DFT results

cubic WO3 by DFT-PBE => bulk modulus B 232 GPa [expt.: WO3 (P21/c): bulk modulus = 27 GPa]
GaIn2N2As (space group No. 44) by MACE-MPA-0 (machine-learned potential) => bulk modulus B 91 GPa
Ru2IrAg (space group Pmm2), -0.5% biaxial strain in the (001) plane by DFT-PBEsol => near-Fermi-level density of states (DOS, window half-width ≈ 0.4 eV) 1.127 states/eV per atom, E_strain 0.994 meV per atom, mean in-plane stress σ∥ (positive = tensile) -2.276 GPa
ZnSnSe2 (space group No. 166) by DFT-PBE => bulk modulus B 58 GPa
NbTa3C4 (space group No. 187) by DFT (r2SCAN) => average volume per atom 13 Å3/atom
ErKH2 (space group No. 164) by DFT-PBEsol => total magnetic moment per atom 0.6 μB per atom
MgZnSi2As4 (space group I-4), -1.2% uniaxial strain along [110] by DFT (r2SCAN) => average volume per atom 22 Å3/atom
SiGe3 (space group P-6m2) by MACE-MPA-0 (machine-learned potential) => average volume per atom 23 Å3/atom